Calculated properties

## amorphous In-Zn-O with In:Zn = 1:3, O atom (bonded to 4 Zn; 3.71 Å from the defect) at interstitial H (charge -1; as H on metal; nearest metals Zn at 1.6 Å, Zn at 2.4 Å, Zn at 2.4 Å, Zn at 2.7 Å and Zn at 3.2 Å)
r²SCAN results
remark: such values missed their lab check; a learned potential made the glass; usually not the lowest form at this charge; includes a lasting rearrangement of the glass
¹⁷O quadrupole coupling C_Q (eQV_zz/h): -2.20 MHz
electric-field-gradient (EFG) asymmetry η: 0.79

## α-cristobalite SiO2(101) slab bearing 4.9 single silanols (≡Si-OH) per square nanometer of surface, band of the symmetric O-C stretch of CH bonded to two O (one mode per cell) at the reacting site after the step O-Ru(C5H5)* + HCOOH → O-Ru(O2CH)* + CpH (earlier: RuCp2 binds at O-H and loses Cp as CpH), 1.6 nm² cell
rev-vdW-DF2 results
remark: such values missed their lab check in r2SCAN+rVV10; the product may have lower forms
band position (harmonic approximation): 1316 cm-1

## Ti2N [P4_2/mnm], I_i migration, in the fastest direction, along [001], under 1 bar each of HI and H2, as if the solution stayed dilute and no compound formed
RPBE + harmonic transition-state theory on rescaled r2SCAN geometries and vibrations results
remark: not checked against measurements; the lowest interstitial has a host atom off its site, which may take a high barrier to reach; in the undisturbed crystal it would dissolve less, bind to vacancies more strongly and perhaps move faster; the small cell strains the interstitial, raising its energy; the small cell strains the saddle, raising its energy; one saddle of the network is mostly a move of host atoms, with an assumed prefactor; reaching this path from the most stable site may cost more
log10 permeability in atoms/(m·s) at 100 °C: -85.2
log10 permeability in atoms/(m·s) at 400 °C: -40.1
log10 permeability in atoms/(m·s) at 800 °C: -19.1

## amorphous multicomponent oxide with In, Ga and Zn cations in a mole ratio of 2:1:3, Zn atom (bonded to 4 O; 3.88 Å from the defect) at an O vacancy (charge +2; the missing O was bonded to 1 In, 1 Ga and 2 Zn; nearest metals Zn at 2.1 Å, Zn at 2.3 Å, In at 2.4 Å, Ga at 2.4 Å and Zn at 3.3 Å)
r²SCAN results
remark: such values missed their lab check; a learned potential made the glass
⁶⁷Zn NQCC (C_Q): -31.0 MHz
electric-field-gradient (EFG) asymmetry η: 0.71

## ZrN [Fm-3m], Rh on Zr's site
RPBE on r2SCAN geometries results
remark: not checked against measurements
dissolution energy of Rh with elemental bulk Rh and Zr as reference states: 4.12 eV

## the reaction SiHCl3* → SiCl3* + H* on Si-terminated TaSi2(10-12) precovered with 11.8 Si per nm², 1.53 nm² cell
harmonic transition-state theory on r2SCAN+rVV10//rev-vdW-DF2 results
remark: the same calculation in rev-vdW-DF2 missed its lab check on clean surfaces' barriers; may be too fast, as any rise to the separated fragments isn't counted
decadic logarithm of the forward rate coefficient in s⁻¹ at 200 °C: 4.6
decadic logarithm of the forward rate coefficient in s⁻¹ at 300 °C: 5.8
decadic logarithm of the forward rate coefficient in s⁻¹ at 400 °C: 6.7
log10 of the reactive sticking coefficient at 300 °C: -6.1

## AbC AcB structure of the antiparallel (AP) bilayer with CdCl2 above SnSe2, sites lettered from the bottom, anions in capitals, strained to a common lattice
r2SCAN+rVV10 results
remark: not checked against measurements
vdW gap d_vdW (atomic plane to atomic plane): 3.132 Å
potential step ΔV (upper minus lower vacuum): 64.6 mV
interlayer shear mode (SM) frequency for rigid layers: 14.9 cm-1
interlayer breathing mode of rigid layers: 28.8 cm-1
electron transfer between the layers (positive when the upper layer gains electrons): -1.90 ×10¹² cm⁻²

## a Ge dangling bond (backed by two Ge and one O) near the interface of GeO2 on Ge(001), 0.9 Å into the Ge from interface 1, total charge 0, reaction: among the atoms of Ge-H + HCl, a step that breaks Ge-H and O-H and forms Ge-Cl and H-H
r2SCAN+rVV10 + transition-state theory with a kT/h prefactor results
remark: one path at one site in one model; a more direct path may be much lower; the products have a lower arrangement; not checked against measurements
log10(k_reverse [s⁻¹]) at 125 °C, incl. ZPE: 11.0
log10(k_reverse [s⁻¹]) at 400 °C, incl. ZPE: 12.0

## zinc-blende GaAs [F-43m], Ga on As's site, net spin 1 μB at charge -1 and 0 μB at charge -2
HSE06 + one-dimensional multiphonon theory results
remark: from an extrapolated curve; other routes probably dominate; such values missed their lab check badly, and real capture can be far faster
hole trapping cross-section at room temperature, direct multiphonon mechanism, trap charge -2 before capture: 2.5e-19 cm²
hole trapping cross-section at 150 K, direct multiphonon mechanism, trap charge -2 before capture: 2.5e-21 cm²
hole trapping cross-section at 450 K, direct multiphonon mechanism, trap charge -2 before capture: 5.1e-18 cm²
nonradiative hole capture coefficient at room temperature, direct multiphonon emission, for a centre initially in charge state -2: 3.8e-12 cm³/s
local Arrhenius activation energy of the cross-section for capturing a hole at charge -2, near 300 K: 0.19 eV

## Ge, oxygen interstitial defect adjacent to a nitrogen substitutional (O_i–N_Ge), net spin 1 μB at charge 0 and 0 μB at charge -1
HSE06 results
ΔQ in the one-dimensional configuration coordinate diagram (0/-1): 3.86 amu^½ Å
maximum atomic displacement between charge states 0 and -1: 0.35 Å

## rearranged form of amorphous HfO2 with F, recoil ejection of F from the surface, kick along the outward normal to the F atom, which has 2 F-Hf bonds to the surface and lies 1.66 Å below the highest atom, 1.19 nm² cell at 0 K
r²SCAN results
remark: a learned potential made the glass
pre-kick mean F-Hf bond length to the surface: 2.09 Å
initial Bader charge of the F recoil atom: -0.73 e
mean partial charge from Bader analysis on the hafnium attached to it before momentum transfer: 2.70 e

## amorphous In-Ga-O with In:Ga = 1:2, Ga atom (bonded to 5 O; 2.66 Å from the defect) at an O vacancy holding one H (charge +1; as H on metal; the missing O was bonded to 2 Ga; nearest metals Ga at 1.8 Å, Ga at 2.0 Å, Ga at 2.7 Å, In at 3.3 Å and In at 3.6 Å)
LAK on r2SCAN geometries results
remark: such values missed their lab check; a learned potential made the glass
⁷¹Ga quadrupole coupling constant (C_Q): 16.3 MHz